[r²SCAN+rVV10] free-standing TiO₂(101) thin film (rutile, P42/mnm, 4 cation layers), bare surfaces (remark: not checked against measurements): average bond length in cation layer 1 from the surface (averaged over both surfaces) = 1.874 Å, average bond length in cation layer 2 from the surface (averaged over both surfaces) = 1.940 Å